DFT results

With ωB97M-V//r²SCAN+rVV10, we obtain for CO on alpha-cristobalite SiO2(101) bearing 4.9 surface Si-CH3 groups per nm² (associative (non-dissociative) adsorption at 0.61 nm⁻²) (remark: not checked against measurements; at best metastable, as a reacted form is lower in r2SCAN+rVV10) an adsorption energy E_ads (negative = exothermic) of -0.13 eV.